Simulation summary

Q: What does ωB97M-V//ωB97X-D3(BJ) give for the gas-phase dissociation AlBr3(OMe2)⁻ (in loosely held pieces) → AlBr2(OMe2)⁻ + Br (remark: not checked against measurements)?
A: The dissociation energy (T = 0 K) is 3.03 eV.

Q: What does ωB97M-V//ωB97X-D3(BJ) give for the gas-phase dissociation SnCp2⁻ (rearranged) → SnCp + Cp⁻ (remark: not checked against measurements)?
A: The dissociation energy (T = 0 K) is 1.30 eV.

Q: What does ωB97M-V//ωB97X-D3(BJ) give for the fragmentation of gaseous TeO(OH)⁺ to Te(OH)⁺ and a neutral O atom (remark: not checked against measurements)?
A: The dissociation energy (T = 0 K) is 3.52 eV.

Q: What does ωB97M-V//ωB97X-D3(BJ) give for the gas-phase dissociation HfEtCl⁺ (rearranged) → HfEt + Cl⁺ (remark: not checked against measurements)?
A: The dissociation energy (T = 0 K) is 11.59 eV.

Q: What does ωB97M-V//ωB97X-D3(BJ) give for the gas-phase dissociation HfCl4(PH3)⁻ → HfCl3(PH3) + Cl⁻ (remark: not checked against measurements)?
A: The dissociation energy (T = 0 K) is 2.58 eV.

Task: estimate the ωB97M-V//ωB97X-D3(BJ) result for the fragmentation of gaseous TeO<sub>2</sub>(OH)<sub>2</sub>⁺ to TeO(OH)<sub>2</sub>⁺ and a neutral O atom (remark: not checked against measurements; unsure, as CCSD(T) disagrees).
Answer: dissociation energy (T = 0 K) 1.03 eV

Task: estimate the ωB97M-V//ωB97X-D3(BJ) result for the gas-phase dissociation SnMe3(GeH3)⁻ → SnMe3 + GeH3⁻ (remark: not checked against measurements; the ion is at best metastable).
Answer: dissociation energy (T = 0 K) 1.00 eV

Q: What does ωB97M-V//ωB97X-D3(BJ) give for the gas-phase dissociation SiMe3(OtBu)⁺ → SiMe3 + OtBu⁺ (rearranged) (remark: not checked against measurements)?
A: The dissociation energy (T = 0 K) is 1.96 eV.